Crystal & Space group & System & Theory & Remark & Result & observed \\
\hline
SnPb$_3$Se$_4$(110) surface & P4/mmm & d$_{slab}$ = 6.1 Å & r²SCAN & - & ionization energy 4.46 eV & - \\
NiPtCo$_2$Fe$_2$(10$\bar{1}$0) surface & P$\bar{3}$m1 & d$_{slab}$ = 14.0 Å & HSE06 & - & largest spin moment on one atom 3.457 μB & - \\
AlNiNO(101) surface & P4/nmm & d$_{slab}$ = 15.6 Å & LDA & doubtful: it includes the strain energy of another functional's geometry & surface energy 0.95 J/m² & - \\
HMnCl$_3$ & P$\bar{1}$ & - & r²SCAN & not the ground state & theoretical band gap 2.85 eV & - \\
CdHg2ZnS4 & P3m1 & (11-20) surface, 8.1 Å film & r²SCAN & - & electron affinity 4.42 eV & - \\
WZrBaN$_4$ & P2$_1$/m & neutral vacant nitrogen site (site 2 of 3), 28 atoms/cell & HSE06 & - & largest shift of a host atom 0.258 Å & - \\
TmCo2B2C & I4/mmm & - & HISS & - & magnetic moment 0.62 μB per atom & TmCo2B2C (phase not stated): saturation moment per atom 0.75 μB (0.65 K, at 15 T) \\
Zn$_3$Sr$_3$SiGe$_2$ & R32 & - & r²SCAN & - & density 4.778 g/cm³; mean distance to the nearest neighbour 2.755 Å; lattice constant a 7.392 Å; lattice constant c 13.94 Å; mean distance from Si to its 3 nearest neighbours 2.429 Å; mean distance from Ge to its 3 nearest neighbours 2.481 Å & - \\
Rb3LaCl6 & R-3 & neutral Rb vacancy (site 2 of 2), 30-atom cell & PBEsol & doubtful & net spin moment of the cell 1 μB & - \\
Nb$_2$Ba$_2$O$_7$(110) surface & C2/m & d$_{slab}$ = 12.4 Å & HSE06 & - & theoretical band gap 5.56 eV & - \\
Ru$_3$Zr$_3$Ge$_2$Si & P$\bar{6}$2m & - & HSE06 & - & volume 16.0 Å³ per atom & - \\
Hg2Zn6S6TeSe & Pm & - & revM06 & doubtful: it includes the strain energy of another functional's geometry & energy of mixing from HgZn3S3Te and HgZn3S3Se in the R3m structure 0.223 meV/atom & - \\
NiRhP(10$\bar{1}$0) surface & P$\bar{6}$2m & d$_{slab}$ = 20.4 Å & r²SCAN & - & density of states within about 0.2 eV of the Fermi level 0.498 states/eV per atom & - \\
NiHf$_2$Si$_2$ & P4/mbm & neutral vacant nickel site, 30 atoms/cell & PBEsol & - & density of states within about 0.4 eV of the Fermi level 0.408 states/eV per atom & - \\
ZnMgSr$_2$(110) surface & P4/mmm & d$_{slab}$ = 5.5 Å & HSE06 & - & theoretical band gap 0.00 eV & - \\
Nb4CoP & P4/mcc & B substituting for P, 1 in 4 & PET-MAD-S 1.6 (machine-learned potential) & - & substitution energy 1.08 eV & - \\